Calculated properties

DFT-r2SCAN gives a neutral N vacancy in Y5ThN6 (space group C2/m) a vacancy-induced change in total magnetic moment of 0.00 μ_B.